First-principles data

With PET-OMat-S (machine-learned potential), we obtain for InPt2F8 (C2/m, No. 12) (+3% (010) biaxial strain, out-of-plane dimension fixed) a strain energy per atom of 7.869 meV/atom and an average in-plane stress (tensile positive) of 2.314 GPa. With PET-OMat-S (machine-learned potential), we obtain for BiSnAu (P3m1, No. 156) (remark: without LO-TO splitting) a highest Γ-point phonon frequency of 125 cm⁻¹. With hybrid DFT (HSE06), we obtain for Hf2ZrCN2 (P3m1) a lowest optical phonon frequency at Γ (imaginary shown as negative) of 103.1 cm⁻¹. Calculations on Ca2ZrPbO6 (R3) with DFT-PBEsol yield a B0 of 136 GPa.